quartz (silica) (P3_221), Sn–Cu defect pair (Sn_{Si}–Cu_{i}), charge 0, spin 1/2, about C1 symmetry, nucleus: Cu with 3 O at 1.97 to 2.05 Å, part of the defect, 3.0 Å from the atom with the most spin / DD-PBE0 on HSE06 geometries (remark: not checked against measurements; this charge is never the stable one) / quadrupole coupling eQVzz/h of ⁶³Cu -66.8 MHz
a-InGaZnO (In:Ga:Zn = 1:4:1), O atom (bonded to 2 Ga and 2 Zn; 3.02 Å from the defect) at interstitial H (charge -1; as a hydroxyl; nearest metals Zn at 2.4 Å, Ga at 2.5 Å, In at 2.6 Å, Zn at 2.7 Å and Zn at 2.7 Å) / r²SCAN (remark: such values missed their lab check; a learned potential made the glass; it may ionize in a larger cell; metals trap two of the electrons, and in HSE06 such forms are almost never as stable as charge +1) / quadrupole coupling C_Q of ¹⁷O 4.19 MHz / field-gradient asymmetry η 0.20
hydroxylated bixbyite In2O3(111), with 3.4 bridging OH per nm², reaction O-H* + WF6 → O-WF5* + HF (first ligand exchange), 1.78 nm² cell / r2SCAN+rVV10 (remark: not checked against measurements; other bonds change too) / adsorption energy before reaction (negative if bound) -2.30 eV / reaction energy (from the separated reactants to the separated products) -1.04 eV / reaction energy (from the separated reactants to the adsorbed products, before desorption) -2.08 eV / desorption energy of the gaseous product 1.04 eV
orthorhombic titanium monosilicide (Pnma), bromine trapped by the silicon vacancy, Br coordinated by 5 Ti and 2 Si / r²SCAN (remark: not checked against measurements; the lowest interstitial has a host atom off its site, which may take a high barrier to reach; in the undisturbed crystal it would dissolve less, bind to vacancies more strongly and perhaps move faster; the small cell strains the interstitial, raising its energy) / binding energy of interstitial Br to the vacancy (positive if they attract, without zero-point energy) 6.44 eV / binding energy of interstitial Br to the vacancy (positive if they attract, with zero-point energy) 6.44 eV
bare ruthenium (0001) substrate, band of the symmetric Ru-C stretch of CH3 bonded to three Ru (one mode per cell) at the reacting site after the step InMe3 → InMe2* + Me*, A_cell = 1.0 nm² / PBEsol (remark: not checked against measurements; the product may have lower forms) / infrared intensity (per cell, field normal to the surface) 0.0 km/mol
HCOOH* → HCOO* + H* on Rh(111) precovered with 3.0 CH2CHCH2/nm², lateral cell area: 1.01 nm² / RPBE//rev-vdW-DF2 (remark: not checked against measurements) / reaction energy (each species adsorbed separately) -0.54 eV
gallium arsenide, C–vacancy defect pair (C_{As}–V_{As}), charge -1, spin 1/2, about C1 symmetry, nucleus: As with 4 Ga at 2.44 to 2.49 Å, 2.49 Å from the atom with the most spin / HSE06 (remark: this charge is never the stable one) / quadrupole coupling eQVzz/h of ⁷⁵As 23.5 MHz / field-gradient asymmetry η 0.70 / net spin on the atom (in its Voronoi cell) 0.057 electrons / net s spin on the atom (in its PAW sphere) 0.005 electrons / net p spin on the atom (in its PAW sphere) 0.022 electrons / net d spin on the atom (in its PAW sphere) 0.002 electrons
zircon-type hafnium silicate, B–La defect pair (B_{Si}–La_{Hf}), charge -1, Cs symmetry, atom: the defect's B, with 4 O as neighbours / r²SCAN / on-site force constant (stiffest axis, with all other atoms held) 30.6 eV/Å² / on-site force constant (middle axis, with all other atoms held) 25.5 eV/Å² / on-site force constant (softest axis, with all other atoms held) 18.2 eV/Å²
HfO2:(V,N) in the polar Pca2₁ phase, 12.5% cation-site V and 6.25% anion-site N, relaxed lattice parameters and positions (zero stress), one Hf28V4O60N4 SQS, no configurational averaging / HSE06 (remark: not checked against measurements) / mean optical permittivity 4.65
aqueous reaction of the OH⁻ ion with TiF3-NHTi(OH)3 (a model cluster for the oxidised surface of titanium nitride) that breaks the Ti–N bond, 3 additional explicit water molecules, 1 M etchant, hydrolysis / PBE0-D3(BJ)/SMD//B3LYP-D4 (remark: this method missed its lab check; includes the metal's uptake of water; the metal may hold too few waters; forms with a further bridge, which can be much lower, were left out) / Gibbs energy of the reactant complex relative to the separated reactants (25 °C) -119.9 kJ/mol / Gibbs energy of the product complex relative to the separated reactants (25 °C) -170.6 kJ/mol
a-InGaZnO (In:Ga:Zn = 2:1:2), O atom (neighbours Ga at 1.95 Å (which has 5 O), Zn at 1.96 Å (4 O), Zn at 2.00 Å (4 O), In at 2.10 Å (4 O)), no defects, quench #7, broadening = 1 eV, energy calibrated to expt. ZnO peak / r2SCAN with a full core hole (remark: such values missed their lab check; a learned potential made the glass) / onset of the O K-edge absorption (where the cross-section reaches 0.25 Mb) 532.21 eV / centroid of the O K-edge absorption (over 528 to 548 eV) 538.70 eV / peak energy of the O K-edge absorption (1st of 2 peaks) 535.3 eV / peak energy of the O K-edge absorption (2nd of 2 peaks) 538.8 eV
subsurface interstitial C under the Mo(111) surface, 1.9 C atoms/nm², most stable site 2.15 to 4.3 Å deep / rev-vdW-DF2 / vibrational frequency of C in the fixed host (lowest of three modes) 510 cm⁻¹ / vibrational frequency of C in the fixed host (middle of three modes) 514 cm⁻¹ / vibrational frequency of C in the fixed host (highest of three modes) 880 cm⁻¹